[r2SCAN] amorphous 3:1:1 indium-gallium-zinc oxide, O atom (bonded to 2 In and 2 Zn; 3.79 Å from the defect) at an O vacancy holding one H (charge -1; as H on metal; the missing O was bonded to 2 In, 1 Ga and 1 Zn; nearest metals Zn at 2.0 Å, Ga at 2.1 Å, In at 2.3 Å, In at 2.5 Å and In at 3.2 Å) (remark: not checked against measurements; a learned potential made the glass; it may ionize in a larger cell; metals trap two of the electrons, and in HSE06 such forms are almost never as stable as charge +1; without the cell's charged background, about 0.2 eV higher per unit of positive charge; with the core hole its sign may differ): initial-state O 1s binding-energy shift (relative to its element's mean in the defect-free film) = 0.04 eV, initial-state O 1s binding-energy shift (relative to the same atom without the defect) = -0.03 eV
[rev-vdW-DF2] CH3CHCH on Al/Cu-terminated η2-CuAl(001) (axis setting b < c < a) (remark: this method missed its lab check): formation energy (against CH4(g) and H2(g)) = 2.49 eV
[harmonic transition-state theory on r2SCAN+rVV10//rev-vdW-DF2] Al(CH3CH(CH2)CH3)I2_ads → AlI2_ads + CH3CH(CH2)CH3_ads on Al-terminated D023-ZrAl3(110) (remark: the same calculation in rev-vdW-DF2 missed its lab check on barriers; no saddle, as the path falls straight to the products; a reactant or product has no intact minimum): log10 of the backward rate constant in s⁻¹ (300 °C, per site at unit coverages) = 11.4
[r2SCAN+rVV10] β-Ga2O3(010), hydroxylated, terminal OH 5.8 nm⁻², bridging OH 5.8 nm⁻², reaction O-Sn(NMe2)3* + H2O → O-Sn(NMe2)2(OH)* + HNMe2 (co-reactant's ligand exchange; following O-H* + Sn(NMe2)4 → O-Sn(NMe2)3* + HNMe2; the grafted Sn is bonded to one O and one OH of the surface), 1.37 nm² supercell (remark: the reference surface relaxed to a lower form; the saddle may be that of another motion): Sn-N distance at the transition state (a bond that the reaction breaks) = 2.06 Å, lower bound on the transition state's imaginary frequency = 231 cm-1
[binary-encounter-Bethe (BEB) theory on G0W0 levels//ωB97X-D3(BJ)] gaseous W(CO)5(OH2), name: aquapentacarbonyltungsten (remark: not checked against measurements): peak total electron-impact ionization cross section = 24.6 Å², electron energy at the peak of the ionization cross section = 84 eV
[r2SCAN] amorphous In-Ga-Zn oxide (In:Ga:Zn = 1:4:1), O atom (bonded to 1 In and 2 Ga at 1.85 to 2.12 Å), defect-free, quenched sample 3 (remark: such values missed their lab check; a learned potential made the glass): quadrupole coupling C_Q of ¹⁷O = 5.60 MHz, field-gradient asymmetry η = 0.51
[r2SCAN] N on C's site with added H near the interface of nitrided SiO2 on the polar faces of 4H-SiC, 1.4 Å into the 4H-SiC from interface 1, the Si face, (0001), of 4H-SiC against nitrided SiO2 (remark: one site in one model; its depth differs with its charge; the same calculation in HSE06 missed its lab check): transition level above valence band of 4H-SiC (+2/0) = 1.71 eV
[HSE06 on r2SCAN geometries] amorphous gallium zinc oxide with an atomic Ga:Zn ratio of 1:2, Zn atom (bonded to 4 O; 2.36 Å from the defect) at interstitial H (charge +1; as a hydroxyl; nearest metals Zn at 2.4 Å, Zn at 2.4 Å, Zn at 2.4 Å, Ga at 2.6 Å and Zn at 2.8 Å) (remark: such values missed their lab check; a learned potential made the glass; includes a lasting rearrangement of the glass): quadrupole coupling C_Q of ⁶⁷Zn = 33.0 MHz
[r2SCAN+rVV10//rev-vdW-DF2] SiH4* → SiH3* + H* on acac-precovered Mo(110) (1.7 acac/nm²), 1.75 nm² cell, acac: acetylacetonate (remark: the same calculation in rev-vdW-DF2 missed its lab check on clean surfaces' barriers; the layer rearranges into a higher form than its reference, and a lower one may exist; an adsorbed state may be short-lived; it may split as it lands; the search may have missed a lower arrangement of the layer; no saddle, as the path falls straight to the products): energy of the proposed path's top above the adsorbed reactant = 0.08 eV
[HSE06-D3(BJ)//r2SCAN+rVV10] fluorinated (-111) facet of m-HfO2 carrying 18.3 F per square nanometre, ligand transfer F* + SiCl(CH3)3 → Cl* + SiF(CH3)3, which hands Cl to a top Hf atom (originally bonded to 5 F and 3 O), 1.31 nm² supercell (remark: not checked against measurements; a surface atom is also pulled from its site; the starting site has a lower form; the surface is metastable, as it has a lower form): reaction energy (from the separated reactants to the adsorbed products, before desorption) = -0.04 eV
[HSE06] alpha-aluminium oxide (R-3c), yttrium–zirconium defect pair (Y_Al–Zr_Al), charge 0, spin 1/2, about C3 symmetry, nucleus: O with 3 Al at 1.83 to 1.98 Å and 1 Zr at 2.05 Å, 2.05 Å from the atom with the most spin, mean of 3 alike: isotropic ¹⁷O hyperfine coupling a = -0.40 MHz, axial ¹⁷O hyperfine coupling b (A∥ = a + 2b) = -2.74 MHz, net spin on the atom (in its Voronoi cell) = 0.031 electrons, net p spin on the atom (in its PAW sphere) = 0.006 electrons
[DD-PBE0 on HSE06 geometries] 4H-silicon carbide, gallium–carbon defect pair (Ga_Si–C_i), 4H polytype, charge 0, spin 1/2, on the quasi-cubic site of Si, about Cs symmetry, nucleus: Ga with 5 C at 1.96 to 2.21 Å, part of the defect, 2.2 Å from the atom with the most spin: quadrupole coupling eQVzz/h of ⁶⁹Ga = 66.4 MHz, net spin on the atom (in its Voronoi cell) = -0.001 electrons
[r2SCAN on HSE06 geometries] zircon-type ZrSiO4, fluorine–hydrogen defect pair (F_O–H_i), charge +1, spin 1/2, about C1 symmetry, nucleus: O with 1 Si at 1.61 Å and 2 Zr at 2.21 to 2.23 Å, 2.21 Å from the atom with the most spin (remark: this charge is never the stable one; in a test radical the isotropic part was over 25% off the all-electron value): isotropic ¹⁷O hyperfine coupling a = -0.03 MHz, axial ¹⁷O hyperfine coupling b (A∥ = a + 2b) = -1.21 MHz
[DD-PBE0 on HSE06 geometries] cubic diamond (carbon), substitutional gallium, charge 0, spin 1/2, about C3v symmetry, nucleus: C with 4 C at 1.49 to 1.56 Å, 1.49 Å from the atom with the most spin, mean of 3 alike: isotropic ¹³C hyperfine coupling a = -10.6 MHz, axial ¹³C hyperfine coupling b (A∥ = a + 2b) = 2.93 MHz, net spin on the atom (in its Voronoi cell) = 0.013 electrons
[ωB97X-D3(BJ)] gas-phase proton-transfer reaction MoClF5 + HCl → MoCl2F4 + HF: activation entropy at 298 K and 1 bar (from separated reactants, singlet path) = -146.5 J/(mol K), zero-point contribution to the activation enthalpy (from separated reactants, singlet path) = 2.5 kJ/mol
[HSE06 on r2SCAN geometries] low-density non-crystalline InGaZnO4 (mass density 5.24 g/cm³), O atom (bonded to 1 In, 1 Ga and 1 Zn; 3.07 Å from the defect) at an O vacancy with one H 2.6 Å away (charge -1; as H on metal; the missing O was bonded to 2 In and 2 Zn; the metals nearest to the vacant site are In at 1.6 Å, In at 2.0 Å, Zn at 2.2 Å, Zn at 2.3 Å and Ga at 3.4 Å) (remark: such values missed their lab check; a learned potential made the glass; metals trap two of the electrons, and in HSE06 such forms are almost never as stable as charge +1): quadrupole coupling C_Q of ¹⁷O = -4.89 MHz